First-principles data

We ran RPBE//rev-vdW-DF2 on the reaction CHCHCHC* + O* → CCHCHC* + OH* on Ru(0001) (remark: not checked against measurements) and found that its reaction energy (each species adsorbed separately) is 0.44 eV.